formula	space group	case	method	calculated band gap [eV]
Bi₃SbS₃Te₃	Pm	uniaxial strain ∥ [010]: -0.8%	HSE06+D3(BJ)	0.85